Simulation summary

PBEsol on r²SCAN+rVV10 geometries run on polar Pca2_1 ZrO2(001) slab between the (110) faces of two molybdenum electrodes shorted together, 8 cation planes thick, bcc Mo strained to fit the film, abrupt single-domain model, polarization counted from cubic fluorite, with 1/2 H added for each outermost cation at its top interface, polarized toward the top interface (remark: not checked against measurements; includes any change in the interface's reconstruction) finished: energy change from the stoichiometric interface, relative to H2 at 0 K, uncorrected = -0.71 eV per H added